Calculated properties

Bi2AsSe (P2/c) was studied in r²SCAN+rVV10, where its Drude plasma frequency equals 4.97 eV, its Fermi-surface rms average of vF equals 7.66 ×10⁵ m/s, its ρλ equals 16.6 ×10⁻¹⁶ Ω m², its minimum plasma frequency equals 4.42 eV, its largest intraband plasma frequency equals 5.36 eV and its resistivity–mean free path product along the best axis equals 14.7 ×10⁻¹⁶ Ω m².